formula & space group & method & result \\
\hline
FI3PdRb2 & Amm2, no. 38 & r2SCAN+rVV10 & V_zz(Rb) 2.93 ×10²¹ V/m²; η_Q(Rb) 0.70; abs(C_Q) for Rb 9.46 MHz; highest-frequency Rb NQR line 5.10 MHz; V_zz(F) 10.2 ×10²¹ V/m²; η_Q(F) 0.23 \\
GaP3Se4Y8 & R-3m, no. 166 & r²SCAN & V_zz(Ga) -0.51 ×10²¹ V/m²; η_Q(Ga) 0.00; abs(C_Q) for Ga 2.09 MHz; highest-frequency Ga NQR line 1.04 MHz; V_zz(P) -0.61 ×10²¹ V/m²; η_Q(P) 0.80 \\